Simulation summary

At the TASK level, interstitial C near the interface between nitrided SiO2 and the polar faces of 4H-SiC (2.2 Å into the amorphous SiO2 from interface 2, the C face, (000-1), of 4H-SiC against nitrided SiO2, bonded to 1 O + 1 Si at charge +2, bonded to 1 O + 2 Si at charge -2) (remark: one site in one model; shallow levels aren't counted; includes a wider rearrangement of the stack; its rebonding leaves an atom further out short of a bond; the defect moves or rebonds away from this site) shows a stable charge state at the VBM of 4H-SiC of 2 e and a thermodynamically stable charge state with the Fermi level at the 4H-SiC CBM of -2 e.